formula	symmetry	case	theory	remark	result
CH3 adsorbed on the Ru(0001) surface with 1.9 preadsorbed EtCp ligands per nm²	-	1.59 nm² surface supercell	RPBE//rev-vdW-DF2	the same calculation in rev-vdW-DF2 missed its lab check on clean surfaces; the clean surface's cell may differ in width	change in adsorption energy from the clean surface (positive if weaker) 0.51 eV
HfN	Fm-3m, no. 225	Mn_i diffusion	r2SCAN	-	Bader charge of Mn (in the lowest state) 0.25 e; magnetic moment of Mn (in the lowest state) 0.0 μB; relaxation volume (in the lowest state) 17.1 Å³; shortest Mn-N distance (in the lowest state) 1.94 Å; shortest Mn-Hf distance (in the lowest state) 2.07 Å